When the reaction Ge-O-H* + SiH(NMe2)3 → Ge-O-SiH(NMe2)2* + HNMe2 (next cycle's ligand exchange; following O-H* + GeCl4 → O-GeCl3* + HCl and then O-GeCl3* + H2O → O-GeCl2(OH)* + HCl and then O-GeCl2(OH)* + H2O → O-GeCl(OH)2* + HCl and then O-GeCl(OH)2* + H2O → O-Ge(OH)3* + HCl; the grafted Ge is bonded to one O of the surface) on hydroxylated α-cristobalite SiO2(101) (single silanols, 4.9 OH/nm²) (1.63 nm² surface cell) is calculated with r²SCAN+rVV10 (remark: this method missed its lab check on barriers; a higher saddle may lie on the way; a lower path may exist), the activation barrier (from the adsorbed state) is 0.66 eV, the transition-state energy (relative to the separated reactants) is -0.57 eV, the reverse barrier (from the adsorbed products) is 1.04 eV and the overall barrier (largest rise from any state to a later one, desorption included) is 0.66 eV. We ran DFT (r2SCAN) on the 19 O atoms (those within 4 Å of the defect) at an O vacancy with one H 3.7 Å away (charge -1; as H on metal; the missing O was bonded to 2 Ga and 1 Zn; the metals nearest to the vacant site are Zn at 1.4 Å, In at 1.9 Å, Zn at 2.3 Å, Ga at 3.0 Å and Zn at 3.3 Å) in amorphous In-Ga-Zn-O (In:Ga:Zn = 1:1:2) (remark: not checked against measurements; a learned potential made the glass; metals trap two of the electrons, and in HSE06 such forms are almost never as stable as charge +1; without the cell's charged background, about 0.2 eV higher per unit of positive charge) and found that its mean initial-state O 1s binding-energy shift (relative to the same atoms without the defect) is -0.09 eV. When the reaction Si-H* + AlH3(NMe3) → Si-AlH2(NMe3)* + H2 (ligand exchange on a hydrogen-ended surface) on Si(100)-(2×1) with a monolayer of hydrogen (one H on every dimerized Si) (1.18 nm² surface cell) is calculated with r²SCAN+rVV10 (remark: not checked against measurements), the adsorption energy before reaction (negative if bound) is -0.42 eV, the reaction energy (from the separated reactants to the separated products) is -0.58 eV and the reaction energy (from the separated reactants to the adsorbed products, before desorption) is -0.49 eV. When GaSb (F-43m) at 6.25% Si occupancy of the Sb site (1.1×10²¹ Si atoms per cm³) (non-SOC calculation, ordered array of charge-neutral dopants, undoped r2SCAN+rVV10 cell parameters) is calculated with LAK on r²SCAN geometries (remark: the same calculation in HSE06 missed its lab check), the calculated change in the band gap (undoped host with as many holes in jellium) is -0.010 eV, the rise of the absorption edge (undoped host with as many holes in jellium) is 0.694 eV, the optical effective mass (undoped host with as many holes in jellium) is 0.356 m_e and the unscreened plasma energy (undoped host with as many holes in jellium) is 2.06 eV. When an O atom (bonded to H and C, and to Si of the surface) of intact adsorbed EtOH on (100)-oriented Si0.5Ge0.5 with a bare surface (tilted dimers, p(2×2) superstructure) (θ = 0.82 nm⁻²) is calculated with r²SCAN ΔSCF on r²SCAN+rVV10 geometries (remark: one random arrangement of the alloy), the core-level O 1s binding energy (from the vacuum level of the adsorbate-free surface, calibrated to one measured line) is 539.60 eV. When cleavage through a sheet of Sb on Rh sites in the (111) plane of Rh (space group Fm-3m) (4.0 Sb per nm² or 1 per 4 primitive cells of the plane, neutral cell, cut between atomic planes 2.19 Å apart, with Sb on the relaxed surface after cleaving) is calculated with DFT (r2SCAN), the Bader charge of Sb is 0.52 e, the shortest Sb-Rh distance is 2.706 Å and the height of Sb above the outermost host atom is 0.32 Å. We ran DFT (LDA) on polar o-Hf0.5Zr0.5O2 co-doped on the cation sublattice with La (3.12%) and P (3.12%) (zero stress, single Hf15Zr15LaPO64 SQS, single domain, axis 1 ∥ long axis, axis 3 ∥ P (fluorite reference)) (remark: not checked against measurements) and found that its elastic constant C44 is 85 GPa, its elastic constant C55 is 83 GPa and its elastic constant C66 is 118 GPa. When P on In's site next to P on In's site in zinc-blende InP (space group F-43m) (charge 0, C1 symmetry, atom: the defect's P with the longer distance to its nearest P, with 3 P as neighbours) is calculated with DFT (r2SCAN) (remark: further local modes may be missing), the single-atom (Einstein) wavenumber (stiffest axis, with all other atoms held) is 295 cm-1, the single-atom (Einstein) wavenumber (middle axis, with all other atoms held) is 286 cm-1 and the single-atom (Einstein) wavenumber (softest axis, with all other atoms held) is 244 cm-1. We ran DFT (r2SCAN) on Zn2SnO4 (P4122), with 12.5% of Zn replaced by Ta (3.1 × 10^21 cm^-3) (periodic array of neutral dopants, site beside 6 O, at the undoped r2SCAN lattice, site symmetry 1) (remark: not checked against measurements) and found that its mean nearest-neighbor distance of Ta is 2.107 Å, its shortest nearest-neighbor distance of Ta is 1.898 Å, its longest nearest-neighbor distance of Ta is 2.337 Å, its displacement of Ta from the lattice site is 0.22 Å, its magnetic moment per dopant is 0.87 μB and its mean nearest-neighbor distance of the replaced atom in the undoped host is 2.123 Å. When an Y-for-Hf substitution neighboring a F-for-O substitution in HZO (space group Pc) (polar orthorhombic phase, Hf and Zr in alternate (001) planes, charge +1, spin 1/2, on the O site with 2 Hf and 1 Zr at a mean 2.11 Å, about C1 symmetry, nucleus: Hf with 7 O at 2.00 to 2.25 Å, 3.13 Å from the atom with the most spin) is calculated with hybrid DFT (HSE06) (remark: a lower, rearranged state exists), the net spin on the atom (in its Voronoi cell) is -0.006 electrons and the net d spin on the atom (in its PAW sphere) is -0.005 electrons. We ran B2GP-PLYP-D3(BJ)//ωB97X-D3(BJ) on the gas-phase ion-pair formation e⁻ + Co(CO)(NO)(PMe3) → Co(CO)(NO)⁻ + PMe3⁺ + e⁻ (remark: not checked against measurements) and found that its thermochemical threshold energy at 0 K is 8.13 eV. We ran r²SCAN ΔSCF on r²SCAN+rVV10 geometries on a C atom (in C11H10Co2O5; bonded to O and Co, and to Cu of the surface; C-O 1.16 Å, C-Co 1.76 Å, C-surface Cu 2.19 Å; one of 2 alike) of the adsorbed product of the step CCTBA → CO* + C11H10Co2O5* (CCTBA dissociates at its Co-C bond) on bare Cu(111) (coverage 1.14 per nm²) (remark: its lab check passed, but had no case like this; the product may have lower forms) and found that its core-level C 1s binding energy (from the Fermi level, calibrated to one measured line) is 285.93 eV. We ran r²SCAN+rVV10//rev-vdW-DF2 on I loss from adsorbed cyclo[CH(SiI)CHCHCHCH] to give adsorbed cyclo[CH(Si)CHCHCHCH] and adsorbed I on Sc/Si-terminated ScSi(010) (axes ordered c < a < b) (remark: the same calculation in rev-vdW-DF2 missed its lab check) and found that its activation barrier from the adsorbed reactant is 0.06 eV. We ran r²SCAN+rVV10 on the band of the antisymmetric N-H stretch of hydrogen-bonded NH2 bonded to Si (4 modes per cell) at the reacting site before the step N-H* + Hf(NMe2)4 → N-Hf(NMe2)3* + HNMe2 on β-Si3N4(10-10) (NH2: 4.5 nm⁻², NH: 4.5 nm⁻²) (1.3 nm² supercell) (remark: such values missed their lab check in r2SCAN+rVV10) and found that its harmonic wavenumber (intensity-weighted mean) is 3532 cm-1 and its harmonic wavenumber with D in place of H is 2597 cm-1. We ran PBEsol on r²SCAN geometries on a Mg-for-Pd substitution in hexagonal palladium silicide (space group P-62m) (lowest of the nonequivalent sites, elemental-reference or zero-vacancy-energy bounds for the rich limits, equilibrium with other compounds disregarded) (remark: not checked against measurements) and found that its solution energy (Pd-rich, Mg from bulk Mg) is 0.10 eV and its solution energy (Si-rich, Mg from bulk Mg) is -1.05 eV. When the ligand transfer O* + POCl3 → O-POCl2* + Cl*, which hands Cl to a top Mo atom (originally bonded to 6 O) on bare α-MoO3(010) (1.29 nm² cell) is calculated with ωB97M-V//r²SCAN+rVV10 (remark: not checked against measurements; the slab may be too thin), the activation barrier (from the adsorbed state) is 2.47 eV, the transition-state energy (relative to the separated reactants) is 1.92 eV, the reverse barrier is 1.53 eV and the overall barrier (largest rise from any state to a later one) is 2.47 eV. We ran TASK on r²SCAN geometries on MgZnO2:Cl (space group Pmc2₁) with Cl substituting 6.25% of O, [Cl_O] = 2.6×10²¹ cm⁻³ (ordered alloy, periodic array of neutral dopants, site beside 2 Mg and 2 Zn, at the undoped r2SCAN lattice, site symmetry m, no spin-orbit coupling) (remark: not checked against measurements; another form is close in energy, and other methods may prefer it) and found that its Fermi level above the conduction band edge (undoped host with as many electrons in rigid bands) is 1.484 eV and its density of states at the Fermi level (undoped host with as many electrons in rigid bands) is 3.4e+21 per eV per cm³. We ran DFT (r2SCAN) on an O atom (bonded to 2 In and 1 Zn; 3.37 Å from the defect) at an O vacancy with one H 3.7 Å away (charge -1; as H on metal; the missing O was bonded to 1 In and 2 Zn; the metals nearest to the vacant site are Zn at 1.7 Å, In at 1.8 Å, Zn at 1.8 Å, Zn at 3.0 Å and In at 3.4 Å) in amorphous InZnO_x (In/Zn = 2/1) (remark: not checked against measurements; a learned potential made the glass; it may ionize in a larger cell; metals trap two of the electrons, and in HSE06 such forms are almost never as stable as charge +1; without the cell's charged background, about 0.2 eV higher per unit of positive charge; with the core hole its sign may differ) and found that its initial-state O 1s binding-energy shift (relative to its element's mean in the defect-free film) is -0.32 eV and its initial-state O 1s binding-energy shift (relative to the same atom without the defect) is 0.12 eV. We ran HSE06 on r²SCAN geometries on fluorine on the carbon sublattice at the C-core Lomer dislocation in cubic silicon carbide (space group F-43m) (Burgers vector 1/2⟨110⟩, line along ⟨110⟩, glide plane (001), core structure: 5/7 ring, one defect per 12.3 Å of line) (remark: the same calculation in r2SCAN missed its lab check in Si; may be much too strong, as the cell's other dislocations add to the shear; the crystal between the cell's cores is strongly sheared) and found that its binding energy to the dislocation (positive if they attract, Fermi level at mid-gap, charge +1 at the core and +2 in the bulk) is 2.26 eV, its binding energy to the dislocation (positive if they attract, charge +3) is 1.09 eV and its binding energy to the dislocation (positive if they attract, charge +1) is 2.38 eV. We ran DFT (r2SCAN) on a Si vacancy with added 3 H near the interface of nitrided SiO2 on 4H-SiC(11-20) (2.2 Å into the 4H-SiC from interface 1) (remark: one site in one model; the defect moves or rebonds away from this site; includes a wider rearrangement of the stack; its depth differs with its charge; not checked against measurements) and found that its binding energy (positive if bound) relative to 3 free H atoms (charge +2 before and after) is 8.33 eV. We ran PBEsol ΔSCF on r²SCAN+rVV10 geometries on a surface Ti atom (bonded to 5 O, and to Cl of the adsorbate; 0.7 Å below the adsorbate-free surface's top heavy atom) beside intact adsorbed AlMe2Cl on bare, unpassivated (101) surface of the anatase polymorph of TiO2 (θ = 0.86 nm⁻²) (remark: its lab check passed, but had no case like this; its calibration, in a metal, may not carry over; less sure, as electrons probably drifted into a level that the hole pulls down; less sure for a transition metal in a compound) and found that its core-level Ti 2p3/2 binding energy (from the vacuum level of the adsorbate-free surface, calibrated to one measured line) is 462.96 eV. We ran DFT (r2SCAN) on tungsten substituted for silicon at the (114)[1-10] symmetrical tilt grain boundary in C11b-structured MoSi2 (Si substitutional site, 0.6 Å off the boundary plane, 1 solute/0.81 nm²) (remark: not checked against measurements) and found that its segregation energy from a substitutional site in bulk MoSi2 (negative if bound) is -1.63 eV. We ran DFT-PBEsol on randomly placed W atoms on Al sites in Al (space group Fm-3m) (2.9 per 100 lattice sites) and found that its typical distance from W to the nearest W is 4.33 Å, its typical distance from W to the nearest Al is 2.74 Å and its typical distance from Al to the nearest Al is 2.80 Å. When the gas-phase reaction Ru(cyclo[CHCHCHCHN])(EtCp) + Si(NH2)4 → Ru(cyclo[CHCHCHCHN])(NHSi(NH2)3) + EtCpH (second reactant: a molecular model of an amino group; surface modeled: silicon nitride; EtCpH: 1-ethylcyclopentadiene) is calculated with transition-state theory with Eckart tunneling on r²SCAN-D4//ωB97X-D3(BJ) (remark: not checked against measurements; another of the model's groups binds in the highest saddle, which may lie too low), the log10 of the rate constant in cm³ molecule⁻¹ s⁻¹ (100 °C, high-pressure limit) is -39.0, the log10 of the rate constant in cm³ molecule⁻¹ s⁻¹ (200 °C, high-pressure limit) is -34.2, the log10 of the rate constant in cm³ molecule⁻¹ s⁻¹ (300 °C, high-pressure limit) is -31.0 and the log10 of the rate constant in cm³ molecule⁻¹ s⁻¹ (400 °C, high-pressure limit) is -28.7.